Calculated properties

gallium aluminum phosphide Ga6AlP7 [Imm2, no. 44] by DFT (r2SCAN) -> calculated widest band gap in the vicinity of the Fermi level 1.867 eV, calculated energy gap between occupied and unoccupied states 1.867 eV
La3Pd intermetallic, film with its surfaces parallel to the (100) planes, about 7 Å thick by BEEF-vdW -> calculated energy band gap 0.00 eV